Simulation summary

Crystal; System; Method; Kinetic energy of the Ir along the normal (at 18.33 fs) [eV]; Kinetic energy of the Ir along the normal (at 34.98 fs) [eV]; Kinetic energy of the Ir along the normal (at 52.63 fs) [eV]; Kinetic energy of the Ir along the normal (at 71.57 fs) [eV]; Kinetic energy of the Ir along the normal (at 95.93 fs) [eV]; Kinetic energy of the Ir along the normal (at 123.13 fs) [eV]
uncovered Ir(111) substrate; recoil ejection of Ir from the surface, outermost Ir, 9-fold Ir-Ir bonded to the surface, knocked at 25° to the outward normal with a random open azimuth, 12.25 eV recoil, single trajectory, 0.76 nm² slab cell, 0 K; r2SCAN molecular dynamics; 9.09; 8.18; 7.09; 5.59; 3.81; 2.37